{"formula": "amorphous multicomponent oxide with In, Ga and Zn cations in a mole ratio of 3:2:1", "case": "O atom (neighbours Ga at 1.80 Å (which has 4 O), Zn at 1.91 Å (5 O), Zn at 1.92 Å (4 O)), defect-free, quenched sample 5, 1 eV broadening, energy scale calibrated to ZnO's measured peak", "xc": "LAK with a full core hole on r²SCAN geometries", "remark": "not checked against measurements; a learned potential made the glass", "cross section at the 1st of 2 maxima in the O K-edge NEXAFS spectrum [Mb]": 1.23, "peak absorption cross section at the oxygen K edge (2nd peak out of 2) [Mb]": 0.63}
{"formula": "amorphous In-Ga-Zn oxide (In:Ga:Zn = 2:3:1)", "case": "O atom (neighbours Ga at 1.85 Å (which has 4 O), Ga at 1.88 Å (5 O), In at 2.14 Å (5 O)), defect-free, quenched sample 2, rearranged to a lower form, 1 eV broadening, energy scale calibrated to ZnO's measured peak", "xc": "LAK with a full core hole on r²SCAN geometries", "remark": "not checked against measurements; a learned potential made the glass", "cross section at the 1st of 3 maxima in the O K-edge NEXAFS spectrum [Mb]": 0.84, "peak absorption cross section at the oxygen K edge (2nd peak out of 3) [Mb]": 0.87, "O K-edge absorption cross section at the 3rd of 3 peaks [Mb]": 0.38}
{"formula": "In-Ga-O in the amorphous phase (In:Ga at. ratio 1:2)", "case": "O atom (neighbours In at 2.06 Å (which has 5 O), Ga at 2.06 Å (5 O), Ga at 2.07 Å (5 O), In at 2.23 Å (6 O)), defect-free, quenched sample 5, 1 eV broadening, energy scale calibrated to ZnO's measured peak", "xc": "r²SCAN with a full core hole", "remark": "not checked against measurements; a learned potential made the glass", "cross section at the 1st of 3 maxima in the O K-edge NEXAFS spectrum [Mb]": 1.16, "peak absorption cross section at the oxygen K edge (2nd peak out of 3) [Mb]": 0.65, "O K-edge absorption cross section at the 3rd of 3 peaks [Mb]": 0.69}
{"formula": "In-Zn-O in the amorphous phase (In:Zn at. ratio 1:2)", "case": "O atom (neighbours Zn at 1.91 Å (which has 4 O), Zn at 2.00 Å (5 O), In at 2.11 Å (6 O), Zn at 2.40 Å (5 O)), defect-free, quenched sample 3, 1 eV broadening, energy scale calibrated to ZnO's measured peak", "xc": "r²SCAN with a full core hole", "remark": "not checked against measurements; a learned potential made the glass", "cross section at the 1st of 2 maxima in the O K-edge NEXAFS spectrum [Mb]": 1.04, "peak absorption cross section at the oxygen K edge (2nd peak out of 2) [Mb]": 0.91}